Within r²SCAN, Ag2ZnCl4 [I-42m] is found to have an electronic permittivity by r2SCAN of 3.18.

Within r2SCAN+rVV10, TlPb2InS4 [Cmmm] is found to have a magnetic moment of 0.00 μB/atom.

Within r2SCAN+rVV10, LiGaCl4 [P21/c] is found to have a density of 2.60 g/cm³, an energy above competing phases of -44 meV/atom and a cohesive energy of 3.31 eV/atom.

Experiment gives ZrI2 (α (β-MoTe2 type), P21/m) a band gap of 0.1 eV (approximate, electrical). zirconium diiodide [R3m] was studied in HSE06, where its theoretical band gap equals 0.88 eV.

ZnSeO3 [P21/c] was studied in HSE06, where its theoretical least direct gap equals 5.75 eV.

Within r²SCAN, AgPbMgF5 [P21/c] is found to have a magnetic moment of 0.00 μB/atom.

Within r²SCAN, LaCuGe2 [Cmcm] is found to have a volume of 20.1 Å³/atom.

Within G₀W₀@r2SCAN (with r2SCAN's spin-orbit coupling added), lithium strontium germanate [I-42m] is found to have a theoretical least direct gap by G0W0 with spin-orbit coupling of 7.24 eV and a theoretical excess of the least direct gap over the band gap by G0W0 with spin-orbit coupling of 0.08 eV.

Measurements on RhSbS (P213) find a density of 7.79 g/cm³ (pyrite type, 298 K, ordered, X-ray density). RhSbS [P213] was studied in r2SCAN+rVV10, where its density equals 7.71 g/cm³, its energy above competing phases equals -135 meV/atom and its cohesive energy equals 4.59 eV/atom.

Within r²SCAN, layered LiRhO2 [R-3m] is found to have a formation energy of -1.42 eV/atom.

Within r²SCAN, Y2Ru2In [P4/mbm] is found to have a formation energy of -0.40 eV/atom.

Within LDA, RbEuCl3 [Pm-3m] is found to have a depth of absorption at 30.4 nm by TDDFT of 55.3 nm, a depth of absorption at 58.4 nm by TDDFT of 12.1 nm, a reflectance at 30.4 nm by TDDFT of 0.46 %, a reflectance at 58.4 nm by TDDFT of 4.6 % and a depth of absorption at 30.4 nm over that at 58.4 nm of 4.6.

Within r2SCAN+rVV10, for the best-conducting or the mean polarisation, Hg2CdSbF6 [P-31m] is found to have a photon energy at which transitions between bands give an ε2 of 1 for the best-conducting or the mean polarisation of 0.79 eV and an energy of the lowest plasmon for the best-conducting or the mean polarisation of 4.56 eV.

double perovskite Pb2MgTeO6 [R-3] was studied in r2SCAN, of the electrons alone, at long wavelengths, where its refractive index equals 2.251 and its birefringence equals 0.009.

Zn2H3(BF4) [C2] was studied in HSE06+D3, where its theoretical band gap equals 5.42 eV.

InBO2 [R-3m] was studied in r²SCAN, where its theoretical Kane energy of the transition across the least direct gap equals 6.26 eV.

PWO [P2/c] was studied in a calculation of effective masses (r2SCAN on HSE06's structure, without spin-orbit coupling), where its hole mass in the lightest direction equals 0.42 mₑ, its hole mass in the heaviest direction equals 2.31 mₑ, its holes' distance to the next band at their edge equals 1.29 eV, its electrons' least distance to the next band, among the states near their edge equals 0.36 eV and its holes' least distance to the next band, among the states near their edge equals 1.12 eV.

Within r²SCAN, Rb2ScNpO6 [Fm-3m] is found to have a magnetic moment of 0.00 μB/atom.

Within LDA, Li2MgZrF8 [I-4] is found to have a density of 3.95 g/cm³.

Within r2SCAN with independent particles and r2SCAN's gap, RbGa3 [I-4m2] is found to have an electronic permittivity by independent particles of 26.78 and a spread of the onset of absorption between polarisations of 0.09 eV.

zinc diphosphide [Pna21] (carriers: holes, per-atom: 0.05) was studied in r²SCAN, where its superconducting temperature with 0.05 holes per atom in r2SCAN equals 9.2 K, its superconducting temperature by anisotropic theory with 0.05 holes per atom in r2SCAN equals 9.5 K, its electron-phonon coupling λ with 0.05 holes per atom in r2SCAN equals 0.73 and its logarithmic mean energy of the phonons that couple with 0.05 holes per atom in r2SCAN equals 22.0 meV.

Within r2SCAN+rVV10, averaged at 300 K, zinc indium selenide [R3m] is found to have a mean hole mass of 0.75 mₑ.

Within r²SCAN, LuGa [Cmcm] is found to have a density of 9.24 g/cm³, an energy above competing phases of -55 meV/atom, a cohesive energy of 4.27 eV/atom and a states at Fermi level of 0.54 per eV per atom.

Within r²SCAN, ZnHfF6 [R-3] (remark: without LO-TO splitting) is found to have a highest zone-center phonon of 652 cm-1.